Calculated properties

RPBE//rev-vdW-DF2 run on Rh(C2H4)2(acac) adsorbed on Rh(211) precovered with 1.7 acac per nm², 1.78 nm² cell, acac: acetylacetonate (remark: the same calculation in rev-vdW-DF2 missed its lab check on clean surfaces; it binds differently on the clean surface) finished: change in adsorption energy from the clean surface (positive if weaker) = 1.87 eV
rev-vdW-DF2 run on O₃ on O/Ir(211) at an O precoverage of 9.1 atoms/nm², in-plane cell area 1.09 nm² (remark: this method missed its lab check on clean surfaces; the layer rearranges into a higher form than its reference, and a lower one may exist; an adsorbed state may be short-lived; it may split as it lands; a stray imaginary mode, so a lower structure may lie near; the layer has a lower arrangement that the search missed; the search may have missed a lower arrangement of the layer) finished: change in adsorption energy from the clean surface (positive if weaker) = 2.40 eV
optB88-vdW//rev-vdW-DF2 run on CH₃CHI_ad on the ruthenium (0001) facet already bearing Cp ligands at a surface density of 1.9 nm⁻², in-plane cell area 1.59 nm² (remark: the same calculation in rev-vdW-DF2 missed its lab check on clean surfaces; an adsorbed state may be short-lived; the clean surface's cell may differ in width) finished: change in adsorption energy from the clean surface (positive if weaker) = -0.01 eV
optB88-vdW//rev-vdW-DF2 run on CH₂OH/Mo(110) with 2.3 EtCp nm⁻² preadsorbed, in-plane cell area 1.75 nm² (remark: the same calculation in rev-vdW-DF2 missed its lab check on clean surfaces; the clean surface's cell may differ in width) finished: change in adsorption energy from the clean surface (positive if weaker) = 0.32 eV